DFT results

HSE06 at r²SCAN's lattice gives the C–C complex (CO–CO) in bixbyite In2O3 (Ia-3, no. 206) (charge +4, C1 symmetry, local vibrational mode: the highest of 6 found about its light atoms, shared by the defect's C and C) (remark: its lab check passed, but had no case like this; further local modes may be missing) a harmonic vibrational frequency of 1433 cm⁻¹.

PBEsol predicts that H in place of O in the a-HfO2 stack between W(110) electrodes, with an added 6.2 O/nm² (1.3 Å from the electrode's outer plane at interface 1, at a site bonded to 1 Hf + 2 W, 8.8×10¹³ per cm²) (remark: one site in one model; only its sign was checked against measurements) has a shift in electron barrier height (positive if the EWF increases) of -0.05 eV.

r²SCAN ΔSCF predicts that a hydroxyl's O at interstitial H (charge +1) in amorphous In-Ga-Zn oxide (In:Ga:Zn = 1:3:2) (remark: a learned potential made the glass) has a 1-standard-deviation spread of the O 1s XPS chemical shift over 21 sites of 0.38 eV.

HSE06 on r²SCAN geometries predicts that an In atom (with a share of the trapped electrons; neighbours O at 2.12, 2.13, 2.21 and 2.27 Å; nearest metal In at 2.83 Å; 1.78 Å from the defect) at an O vacancy holding one H (charge -1; as H on metal; the missing O was bonded to 3 In and 1 Ga; nearest metals In at 1.6 Å, In at 1.8 Å, In at 2.2 Å, Zn at 3.5 Å and Ga at 3.6 Å) in amorphous InGaZnO4 (remark: such values missed their lab check, which had only other elements; a learned potential made the glass; metals trap two of the electrons, and in HSE06 such forms are almost never as stable as charge +1) has an indium-115 quadrupolar coupling C_Q of -139 MHz and an EFG tensor asymmetry of 0.72.